- amorphous In-Ga-Zn-O (In:Ga:Zn = 2:1:1), O atom (bonded to 2 In, 1 Ga and 1 Zn; 3.36 Å from the defect) at an O vacancy (charge 0; the missing O was bonded to 1 In, 1 Ga and 1 Zn; nearest metals Ga at 1.4 Å, In at 1.8 Å, Zn at 2.0 Å, In at 3.6 Å and In at 3.8 Å): DFT-r2SCAN (remark: such values missed their lab check; a learned potential made the glass) nuclear quadrupole coupling constant C_Q of ¹⁷O 1.11 MHz, EFG asymmetry parameter η 0.79
- amorphous indium-gallium oxide (2:1 In:Ga), O atom (bonded to 3 In; 2.67 Å from the defect) at an O vacancy holding two H (charge +2; as one H on metal and a hydroxyl; the missing O was bonded to 3 In and 1 Ga; nearest metals In at 2.1 Å, Ga at 2.1 Å, In at 2.4 Å, In at 2.6 Å and In at 3.3 Å): DFT-r2SCAN (remark: not checked against measurements; a learned potential made the glass; without the cell's charged background, about 0.2 eV higher per unit of positive charge; with the core hole its sign may differ) O 1s BE shift (initial state only) vs. mean O BE of the defect-free film 0.32 eV, initial-state chemical shift of the O 1s XPS binding energy from the same atom's defect-free value 0.21 eV
- non-crystalline InGaZnO₄ formed by cooling at 270 kelvin per picosecond, In atom (with a share of the trapped electrons; neighbours O at 2.13, 2.21, 2.25, 2.55 and 2.56 Å; nearest metal Ga at 2.62 Å; 2.05 Å from the defect) at an O vacancy holding one H (charge -1; as H on metal; the missing O was bonded to 1 In, 1 Ga and 2 Zn; nearest metals Zn at 1.8 Å, In at 2.0 Å, Ga at 2.2 Å, Zn at 2.3 Å and In at 3.4 Å): HSE06 on r2SCAN geometries (remark: such values missed their lab check, which had only other elements; a learned potential made the glass; it may ionize in a larger cell; metals trap two of the electrons, and in HSE06 such forms are almost never as stable as charge +1; includes a lasting rearrangement of the glass) C_Q(¹¹⁵In) -443 MHz, EFG asymmetry parameter η 0.16
- rock-salt Ga₀.₇₅Sc₀.₂₅N doped with 16.7 at.% Lu (cation basis), stress-free, one quasi-random Ga28Sc12Lu8N48 cell: DFT-r2SCAN (remark: the same calculation in r2SCAN+rVV10 missed its lab check) relative energy with respect to the wurtzite phase 321.6 meV per formula unit
- CaPd₅ (#191), r2SCAN structure: HSE06 + Boltzmann transport with a constant mean free path (remark: not checked against measurements) relative resistivity change in a transverse magnetic field (orbital effect, averaged over three axes, B times mean free path of 100 T nm) 2.0 %, relative resistivity change in a transverse magnetic field (orbital effect, averaged over three axes, B times mean free path of 1000 T nm) 41 %, three-axis-averaged longitudinal orbital magnetoresistance at Bλ = 100 T·nm 1.0 %, three-axis-averaged longitudinal orbital magnetoresistance at Bλ = 1000 T·nm 16 %
- pristine Ru(0001), reaction Ru(tmm)(CO)3 → C7H5O3Ru* + H* (by C-H scission; Ru(tmm)(CO)3 = tricarbonyl(trimethylenemethane)ruthenium) at a full inhibitor layer of pentanenitrile (bound by BuCN → C5H8N* + ½ H2; 2.5 per nm²), 1.57 nm² cell, gas at 10 Pa: transition-state theory on optB88-vdW//r2SCAN+rVV10 (remark: not checked against measurements; assumes that the H is carried off; with estimated vibrations) base-10 logarithm of the per-site net rate in s⁻¹ at 150 °C, assuming no competing reactions -5.3, base-10 logarithm of the per-site net rate in s⁻¹ at 250 °C, assuming no competing reactions -4.5, base-10 logarithm of the per-site net rate in s⁻¹ at 350 °C, assuming no competing reactions -4.0
- rutile TiO₂ supercell of 16 formula units with 3 Ti replaced by Ga and another 1 Ga added interstitially, lowest arrangement found, stress-free, space group P1: DFT (LDA) (remark: not checked against measurements; the rutile cell can't hold a distortion that may lower it) calculated band gap E_g 2.2 eV
- C (Fd-3m), in shear on (001) along [100], other stresses relaxed: RPBE (remark: not checked against measurements; in r2SCAN an instability sets in before the peak) critical engineering shear strain at the stress peak 35 %
- I in place of one Si atom in the top plane of the Si-terminated MnP-type RhSi(011) surface, axes b < a < c, I relaxes off the site: rev-vdW-DF2 (remark: this method missed its lab check on pure metals; reference state: a whole plane shifted sideways, so it may depend on the slab's size) solute segregation energy (zero at the corresponding site 4.2 Å deep, negative where this site is more stable) -3.22 eV
- the aqueous cleavage of the P-O bond of PO(OH)2-OPO(OH)2 (a cluster model of phosphosilicate glass) by HF2⁻, 3 further explicit waters, etchant at 1 mol/L, associative path: ωB97M-V/SMD//B3LYP-D4 (remark: this method missed its lab check) electronic energy ΔE of the prereaction complex referenced to the free reactants -116.6 kJ/mol, TS1 electronic energy relative to infinitely separated reactants (P-F bond forming, H transferring) -38.0 kJ/mol, relative electronic energy of the first intermediate (adduct, separated reactants = 0) -69.7 kJ/mol, electronic energy of the hydrogen-transfer transition state (TS2) referenced to the infinitely separated reactants -69.1 kJ/mol, electronic energy of the second intermediate (adduct) relative to the isolated reactants -88.7 kJ/mol, electronic energy of the third transition state relative to the separated reactants (P-O breaks and 3 H transfers) -62.4 kJ/mol
- reaction 4/3 CoAl(s) + [CoCl2]2(g) → 10/3 Co(s) + 2/3 [AlCl3]2(g): rev-vdW-DF2 (remark: this method missed its lab check, putting depositions too far uphill) ΔE_el for the reaction -4.67 eV, Gibbs free energy of reaction at 200 °C and 1 bar partial pressure of each gas -4.15 eV, Gibbs free energy of reaction at 300 °C and 1 bar partial pressure of each gas -4.04 eV, Gibbs free energy of reaction at 400 °C and 1 bar partial pressure of each gas -3.94 eV
- gaseous HfMeF3, name: trifluoro(methyl)hafnium: ωB97M-V//ωB97X-D3(BJ) positive-ion energy change on relaxing from the neutral's geometry -0.92 eV
- Pd (Fm-3m), S trapped at a vacancy, vacancies in equilibrium, under 1 bar of S2, if no compound forms: RPBE on rescaled r2SCAN geometries (remark: not checked against measurements; run without spin, though r2SCAN would give the crystal moments) log10 of the sulfur solubility (atoms per host atom) at 800 °C -2.3
- gas-phase dissociative electron attachment e⁻ + RhMe(CO)2 → RhMe(CO)⁻ + CO: CCSD(T)//ωB97X-D3(BJ) (remark: not checked against measurements) thermochemical threshold E_th(0 K) -0.01 eV
- clean α-Al₂O₃(0001), C atom (in C9H24HfN3; bonded to 3 H and C; 3.2 Å above the adsorbate-free surface's top heavy atom; one of 2 alike) of the adsorbed product of the step Hf(NEtMe)4 → Hf(NEtMe)3* + NEtMe*, coverage 0.73 per nm²: r2SCAN ΔSCF on r2SCAN+rVV10 geometries (remark: its lab check passed, but had no case like this; the product may have lower forms) C 1s XPS binding energy referred to the vacuum level of the surface before adsorption and calibrated to a single measured peak 289.72 eV
- the gas-phase reaction Zn(vinyl)Cl → ZnHCl + C2H2: ωB97M-V//PBE0-D3(BJ) (remark: not checked against measurements) enthalpy change of the reaction at 298 K 158.5 kJ/mol, ΔG_r at 298 K and 1 bar 121 kJ/mol, ΔG_r at 500 K and 1 bar 95 kJ/mol, ΔG_r at 700 K and 1 bar 67 kJ/mol
- HNMe2 adsorbed on bare rutile SnO2(110), coverage 0.78 per nm², intact: HSE06-D3//r2SCAN+rVV10 (remark: depends on the slab's thickness) E_ad (negative values indicate attraction to the surface) -2.36 eV
- non-crystalline HfO₂ with 6.7 surface OH groups per square nanometer, tetrakis(dimethylamido)hafnium adsorbed on a full inhibitor layer of 1,2,4-triazole (bound by triazole + OH* → C2H2N3* + H2O; 4.2 per nm²), less one molecule per cell,, 1.19 nm² cell: ωB97M-V//r2SCAN+rVV10 (remark: not checked against measurements; one patch of a glass that a learned potential made) molecular adsorption energy (negative if bound) -1.34 eV
- GaRhY (#62), r2SCAN structure, axes b < a < c: PBEsol + Boltzmann transport with a constant relaxation time (remark: the same calculation in r2SCAN missed its lab check on Hall coefficients for a constant mean free path; so anisotropic that a polycrystal's value can lie far from the mean) ordinary R_H at 295 K (H ∥ a, low-field limit, negative if electron-like) 4.71 ×10⁻¹⁰ m³/C, ordinary R_H (B ∥ b, B → 0, 295 K) -7.51 ×10⁻¹⁰ m³/C, normal Hall coefficient at 295 K in a weak magnetic field parallel to c (negative for n-type conduction) 3.49 ×10⁻¹⁰ m³/C, 295 K ordinary Hall coeff. (low field, avg. over directions, − for electrons, + for holes) 0.230 ×10⁻¹⁰ m³/C
- AlN(0001), with NH2 on three in four of the top Al atoms and NH3 on the rest, C atom (in CHF2; bonded to H and 2 F, and to N of the surface) of reacted CF2 (turned into CHF2 (with H from the slab, on N)), coverage 1.00 per nm²: PBEsol ΔSCF on r2SCAN+rVV10 geometries (remark: its lab check passed, but had no case like this; the slab has an unscreened polarization field; the slab's own field lowers the top's lines by roughly 0.55 eV against the substrate's; other products may be lower) C 1s XPS binding energy referred to the vacuum level of the surface before adsorption and calibrated to a single measured peak 293.56 eV
- formation of cyclo[CCHCHCHCH]* and H* from a chemisorbed Cp ligand on Mo(111): optB88-vdW//rev-vdW-DF2 (remark: the same calculation in rev-vdW-DF2 missed its lab check) energy barrier for the surface reaction from the adsorbed initial state 1.03 eV
- O vacancy with added N near the amorphous HfO₂/amorphous InGaZn₄O₇ interface, 0.6 Å into the amorphous InGaZn4O7 from interface 1: HISS (remark: one site in one model; not checked against measurements) binding energy with respect to atomic N (positive = exothermic binding), q = +1 → +1 3.90 eV, binding energy with respect to atomic N (positive = exothermic binding), q = 0 → 0 4.90 eV
- bare Si(100) slab with p(2×2) dimer buckling, C atom (bonded to 2 O and C, and to Si of the surface) of intact adsorbed acetic acid, coverage 0.85 per nm²: PBEsol ΔSCF on r2SCAN+rVV10 geometries C 1s XPS binding energy referred to the vacuum level of the surface before adsorption and calibrated to a single measured peak 291.73 eV
- gas-phase dissociative ionization e⁻ + BH2Me → BH2 + CH3⁺ + 2 e⁻: r2SCAN-D4//ωB97X-D3(BJ) (remark: not checked against measurements) thermochemical threshold E_th(0 K) 14.36 eV